Calculated properties

Formula; Space group; System; Functional; Remark; Result; lab value
tetragonal CoAg8; I4/mmm; -; BEEF-vdW; -; formation energy 0.15 eV/atom; -
hexagonal ZrRhAl; P-62m; -; DFT (PBEsol); -; bulk modulus 161 GPa; -
trigonal Sc2CuAl3; P3m1; on the lattice of Sc2CuGa3; PET-OMAD-S (machine-learned potential); -; "shear modulus (Hill average) 64.50 GPa; Young's modulus (Hill average) 159.0 GPa; elastic constant C11 204.4 GPa; elastic constant C12 84.07 GPa; elastic constant C13 56.70 GPa; elastic constant C33 125.2 GPa"; -
tetragonal Pb4SnS3Se2; I4/mmm; -1% uniaxial strain along [110]; PET-MAD-S 1.6 (machine-learned potential); -; "energy relative to the unstrained cell 1.126 meV/atom; uniaxial stress, positive in tension -1.292 GPa"; -
Mn2S3; R-3c; at 6 GPa; r2SCAN+SOC; -; magnetic moment 0.00 μB/atom; -
InYAl2N4; P3m1; -; HSE06 hybrid DFT; -; calculated smallest direct gap 2.430 eV; -
MgGa2Te4; Aem2; -; DFT (PBEsol); -; electron effective mass 0.25 m_e; -
monoclinic ZnAl2SnN4; Pm; +1% biaxial strain in the (001) plane; r2SCAN meta-GGA; -; volume 12.1 Å³/atom; -
monoclinic ordered Mg0.125Zn0.875O; Cm; -1.6% biaxial strain in the (100) plane; rigid-ion Morse (force field); -; volume 11.5 Å³/atom; -
monoclinic YCuSnS3; P21/m; -; PET-OMAD-S (machine-learned potential); -; volume 20.7 Å³/atom; -
CsKHgPb; Ama2; -; DFT (PBEsol); -; "hole mass (harmonic mean over directions) 0.751 m_e; shear modulus (Hill average) 5.12 GPa; Young's modulus (Hill average) 13.45 GPa; Poisson's ratio (Hill average) 0.313; longitudinal speed of sound in a polycrystal 1.810 km/s"; -
cubic NaNiF3 (sodium nickel trifluoride); Pm-3m; -; r2SCAN meta-GGA; doubtful; hole mass (harmonic mean over directions) 8.753 m_e; -
LaCu5; F-43m; -; r2SCAN-L; -; calculated band gap 0.00 eV; LaCu5 (Haucke compound, P6/mmm): band gap 0 eV (a metal, no gap)
monoclinic MgTiS3; C2/c; -; HSE06 hybrid DFT; doubtful: it includes the strain energy of another functional's geometry; formation energy -1.31 eV/atom; -
CuInTe2; I-42d; -; r2SCAN meta-GGA; -; "shear modulus (Hill average) 21.88 GPa; Young's modulus (Hill average) 57.15 GPa; elastic constant C11 67.50 GPa; elastic constant C12 40.47 GPa; elastic constant C13 39.75 GPa"; Young's modulus 64 GPa (chalcopyrite, ultrasound)
trigonal Ni2AuCuSn4; P-3m1; -; HSE06 hybrid DFT; -; calculated band gap 0.00 eV; -